First-principles data

defect chalcopyrite ZnGa2Se4 in I-4, point defect Li_Zn by DD-RSH-CAM (remark: further charges may be stable) -> acceptor level (0/−1) above E_v 0.41 eV, acceptor level (0/−1) below E_c 2.58 eV